First-principles data

Formula	Space group	Case	Theory	Remark	Result
monoclinic HfO2	P21/c	interstitial O, in its lowest form at each charge	HSE06 hybrid DFT	the supercell may bias an open shell's anisotropy; not checked against measurements	gradient of formation energy against tensile biaxial strain, (001) plane, charge +1, p-type limit (EF at VBM) -28 meV/%; ∂E_form/∂ε for [100] uniaxial loading with free lateral relaxation, tensile strain positive, charge +1, Fermi energy at the VBM -16 meV/%
low quartz (silica)	-	C on the O site (C_O), most favourable atomic arrangement for each defect charge	r2SCAN meta-GGA	the supercell may bias an open shell's anisotropy; not checked against measurements	gradient of formation energy against tensile biaxial strain, (001) plane, charge -1, p-type limit (EF at VBM) -51 meV/%; strain sensitivity of the defect formation energy under [100] uniaxial tensile stress, signed minimum over orientations (q = -1, Fermi level at VBM) -42 meV/%; maximum strain derivative of the defect formation energy over orientations, uniaxial tension along [100], charge state -1, Fermi level at the VBM -6 meV/%